DFT results

r2SCAN meta-GGA predicts that orthorhombic IrPdSi2 (space group Pmn21, #31) has a volume of 14.5 Å³/atom.